Computed values

| Compound | Space group | System | Method | Remark | Result |
|---|---|---|---|---|---|
| TiMn2Al | Fm-3m | (110) surface, 4.2 Å film | LDA | doubtful | net magnetic moment 1.07 μB/atom |
| Ba4N2HBr | R-3m | (11-20) surface, 8.0 Å film | r²SCAN+D3(BJ)-ATM | - | electron affinity 0.99 eV |
| tetragonal Pt2GdSi2 | P4/nmm, No. 129 | (100) surface, 8.3 Å slab | HSE06 | - | work function 4.30 eV |
| orthorhombic Cs3H2F | Immm, No. 71 | Ba_Cs (site 2 of 2), substituted fraction x = 1/27 | optPBE-vdW | doubtful: it includes the strain energy of another functional's geometry | substitution energy 0.26 eV |